First-principles data

| compound | symmetry | functional | energy of formation [eV per atom] |
|---|---|---|---|
| La2Ni4Zn5 | Fmmm | r²SCAN | -0.32 |
| Ni2 Sc5 Te1 | #140 | r²SCAN | -0.59 |